a-In-Zn-O (cation ratio In:Zn = 2:1), O atom (bonded to 2 In and 2 Zn; 3.89 Å from the defect) at an O vacancy (charge 0; the missing O was bonded to 3 In and 1 Zn; nearest metals In at 1.6 Å, In at 2.1 Å, In at 2.4 Å, Zn at 2.7 Å and In at 3.7 Å) | r2SCAN (remark: such values missed their lab check; a learned potential made the glass; it may ionize in a larger cell) | ¹⁷O quadrupole coupling constant (C_Q) -1.05 MHz | EFG tensor asymmetry 0.52
amorphous oxide with a metal composition of In:Ga:Zn = 1:1:2, O atom (bonded to 1 In, 1 Ga and 2 Zn; 3.56 Å from the defect) at interstitial H (charge -1; as a hydroxyl; nearest metals Zn at 2.4 Å, In at 2.6 Å, In at 2.7 Å, Ga at 2.9 Å and Zn at 2.9 Å) | LAK on r2SCAN geometries (remark: such values missed their lab check; a learned potential made the glass; it may ionize in a larger cell; metals trap two of the electrons, and in HSE06 such forms are almost never as stable as charge +1; includes a lasting rearrangement of the glass) | ¹⁷O quadrupole coupling constant (C_Q) -1.56 MHz
amorphous InGaZnO4 of low density (5.24 g/cm³), O atom (bonded to 1 In, 1 Ga and 1 Zn; 3.34 Å from the defect) at interstitial H (charge -1; as a hydroxyl; nearest metals Zn at 2.6 Å, In at 2.7 Å, Ga at 3.4 Å, Ga at 3.5 Å and Zn at 3.6 Å) | LAK on r2SCAN geometries (remark: such values missed their lab check; a learned potential made the glass; metals trap two of the electrons, and in HSE06 such forms are almost never as stable as charge +1; includes a lasting rearrangement of the glass) | ¹⁷O quadrupole coupling constant (C_Q) 3.55 MHz
a-In-Zn-O (cation ratio In:Zn = 1:2), O atom (neighbours Zn at 1.99 Å (which has 4 O), Zn at 2.09 Å (4 O), In at 2.10 Å (5 O), In at 2.25 Å (6 O); 1.68 Å from the defect) at an O vacancy (charge +2; the missing O was bonded to 2 In and 2 Zn; nearest metals Zn at 1.9 Å, In at 1.9 Å, Zn at 2.0 Å, In at 2.5 Å and Zn at 3.0 Å) | LAK on r2SCAN geometries (remark: such values missed their lab check; a learned potential made the glass) | ¹⁷O quadrupole coupling constant (C_Q) -2.69 MHz | EFG tensor asymmetry 0.17